NASICON Zr2Na4Si3O12; r2SCAN; formation energy: -3.0 eV/atom [experimental value: formation enthalpy -1519.3 kcal/mol (298 K)]
CrAlNaF6 [Pc]; r²SCAN+U; formation energy: -3.3 eV/atom
InPdMg2 [Fm-3m]; PBE; formation energy: -0.4 eV/atom
NaK3S2 [P4_2/mcm]; HSEsol; formation energy: -1.1 eV/atom
AgCa2Si3 [Fmmm]; PBE; formation energy: -0.5 eV/atom
vacancy-ordered double perovskite ZrTl2Cl6; r²SCAN+rVV10; formation energy: -1.8 eV/atom
MnF3 [I41/a]; r²SCAN+U; formation energy: -2.8 eV/atom [experimental value: MnF3 (C2/c): formation enthalpy -261 kcal/mol, or -2.83 eV/atom (298.15 K)]
MnO2H [P2_1]; r²SCAN+U+rVV10; formation energy: -1.7 eV/atom [experimental value: MnO2H (monoclinic, P21/c): formation enthalpy -577 kJ/mol, or -1.5 eV/atom (298 K)]
TlCsO [C2/m]; r2SCAN; formation energy: -1.1 eV/atom
AuUSi [P-6m2]; PBE; formation energy: -0.2 eV/atom
Pd6Mn7Ge5 [P-62m]; r2SCAN; formation energy: -0.4 eV/atom
PbCoSe2O6 [P2_1]; r²SCAN+U; formation energy: -1.1 eV/atom
ZnEuPBr [R-3m]; r²SCAN+rVV10; formation energy: -1.4 eV/atom
TcNa2Cl6 [R-3]; r²SCAN+rVV10; formation energy: -1.6 eV/atom
Ba2AgSbO6 [I4/m]; r²SCAN+rVV10; formation energy: -2.0 eV/atom
B2O3 [C2]; PBE; formation energy: -2.4 eV/atom [experimental value: B2O3 (amorphous, vitreous): formation enthalpy -1252.2 kJ/mol (298 K)]
LiCaVO4 [Imma]; r²SCAN+U; formation energy: -2.8 eV/atom
Cd(OH)Cl·2H2O [Cm]; r²SCAN+rVV10; formation energy: -1.1 eV/atom
InSr2O3Br [P4/nmm]; r²SCAN+rVV10; formation energy: -2.5 eV/atom
NbTeICl2 [P-1]; r²SCAN+D4; formation energy: -1.0 eV/atom
Cs5Te2Cl [Cmcm]; PBE; formation energy: -1.2 eV/atom
AlNaS2 [Pna2_1]; r²SCANh; formation energy: -1.4 eV/atom
TiFeP [Pnma]; r²SCAN+rVV10; formation energy: -1.0 eV/atom
ScSiS4H [Cm]; r²SCAN+rVV10; formation energy: -1.1 eV/atom